{"compound": "Si(100)-(2×1), with one Cl on each dimer atom", "system": "reacted AlMe2Cl (split into CH3AlCl2 (with Cl from the slab, with no bond to the surface) and CH3 (on Si)), coverage 0.85 per nm²", "method": "r2SCAN on r2SCAN+rVV10 geometries", "remark": "other products may be lower", "adsorbate-induced VL shift vs. the surface before adsorption [eV]": 0.05}
{"compound": "α-cristobalite SiO2(101) with 2.4 OSiMe3 and 2.4 OH per nm²", "system": "intact adsorbed pyridine, coverage 0.61 per nm²", "method": "r2SCAN on r2SCAN+rVV10 geometries", "remark": "one of several forms of this termination", "adsorbate-induced VL shift vs. the surface before adsorption [eV]": -0.54}
{"compound": "HfO2 (amorphous, 6.7 surface OH per nm²)", "system": "intact adsorbed Hf(NMe2)4, adsorbed at an areal density of 0.84/nm²", "method": "r2SCAN on r2SCAN+rVV10 geometries", "remark": "one small patch, and a learned potential made the glass; at best metastable, as a reacted form is lower; a bond of the surface opens", "adsorbate-induced VL shift vs. the surface before adsorption [eV]": -0.16}
{"compound": "clean (0001) face of Al2O3 in the alpha phase", "system": "intact adsorbed Zr(NMe2)4, adsorbed at an areal density of 0.73/nm²", "method": "r2SCAN on r2SCAN+rVV10 geometries", "adsorbate-induced VL shift vs. the surface before adsorption [eV]": -0.69}
{"compound": "amorphous Si3N4 with 4.3 NH2 and 4.3 NH per nm²", "system": "intact adsorbed ClF3, coverage 0.86 per nm²", "method": "r2SCAN on r2SCAN+rVV10 geometries", "remark": "one small patch, and a learned potential made the glass; the surface is metastable, as it has a lower form; at best metastable, as a reacted form is lower", "adsorbate-induced VL shift vs. the surface before adsorption [eV]": 0.97}